At the optB88-vdW//rev-vdW-DF2 level, the AlI adsorbate on the NiAl(110) slab with mixed Al–Ni termination and a pre-existing Cl adlayer of 7.5 atoms/nm² (A = 0.94 nm²) (remark: the same calculation in rev-vdW-DF2 missed its lab check on clean surfaces) shows a ΔE_ads (negative for stable adsorption) of -3.00 eV and a ΔE_ads relative to the clean surface (positive = weaker adsorption) of -0.65 eV.
At the r2SCAN+rVV10 level, HF/(2×2)-O/Pt(111) with a quarter monolayer of fcc-site O (molecular adsorbate, areal density 0.94 nm⁻²) (remark: not checked against measurements) shows a binding energy to the surface (negative if bound) of -0.32 eV.
At the r2SCAN+rVV10 level, 1,3-cyclohexadiene adsorbed on bare Cu(111) (molecular adsorbate, areal density 1.14 nm⁻²) (remark: this method missed its lab check) shows a binding energy to the surface (negative if bound) of -1.00 eV.
At the r2SCAN+rVV10//rev-vdW-DF2 level, an AlCl3 adsorbate on γ-phase TiAl(110) with Al termination (remark: the same calculation in rev-vdW-DF2 missed its lab check; the slab's lower magnetic state isn't used) shows a ΔE_ads (negative for stable adsorption) of -2.12 eV and a formation energy referenced to solid Al and gas-phase HCl and H2 of -5.25 eV.